First-principles data

Formula  Symmetry  Method  Average volume per atom [Å³/atom]
BaPd  Cmcm  vdW-DF2  34.3